DFT results

Compound & Space group & Method & Unscreened plasma energy of free electrons [eV] & Least unscreened plasma energy over polarisations [eV] & Lowest plasmon [eV] & Sunlight absorbed by an opaque piece [%] & Daylight through a 10 nm film [%] & Width of hyperbolic range [eV] \\
\hline
Au$_{4}$Sc$_{2}$YSi$_{4}$ & Immm & r²SCAN & 2.78 & 1.96 & 15.45 & 48 & 20 & 0.00 \\
Sc3PdAl3Sn2 & P-62m & r²SCAN & 3.17 & 2.51 & 14.70 & 48 & 24 & 0.00 \\